First-principles data

According to r²SCAN+rVV10, rhombohedral BaPd2Si in R-3m, rhombohedral has a density of states within about 0.2 eV of the Fermi energy of 0.558 states/eV per atom and a mean Fermi velocity ⟨v_F⟩ of 6.055 10⁵ m/s.
According to PET-OMat-S (machine-learned potential), rhombohedral Cl6HfHg in R-3, rhombohedral (+4.5% [0001] uniaxial strain, lateral dimensions fixed) has a ΔE vs. the undeformed cell of 6.437 meV/atom and a tension-positive uniaxial stress of 1.643 GPa.
According to DFT-r2SCAN, tetragonal AlRuY2 in P4/mmm, tetragonal has an a of 3.502 Å, a cell parameter along the c axis of 7.079 Å, a mass density of 5.851 g/cm³ and a mean nearest-neighbor separation of 3.001 Å.
At the DFT-PBEsol level, Au2CdZn in P4/mmm shows a minimum optical phonon frequency ω_min at the Γ point (imaginary modes negative) of 59.97 cm^-1.